Computed values

r2SCAN+D3(BJ) gives a free-standing 2D crystal of monoclinic HgCa2Br6 in C2/m, No. 12 (N = 4 layers) an electron affinity of 4.97 eV.
DFT (LDA) gives orthorhombic In2PdZr (010) in Cmcm, No. 63 (10.4 Å slab) (remark: doubtful: it includes the strain energy of another functional's geometry) a surface energy of 1.34 J/m2.